When body-centered cubic columbium is calculated with r2SCAN meta-GGA, the D(E) averaged from about 0.4 eV below to about 0.4 eV above EF is 1.345 states/eV per atom. We ran GGA-PBE on Nb3C2N (P6_322, No. 182) and found that its D(E) averaged from about 0.4 eV below to about 0.4 eV above EF is 0.454 states/eV per atom and its E_mix (ref. NbN and NbC, both P63/mmc) is -9.661 meV/atom.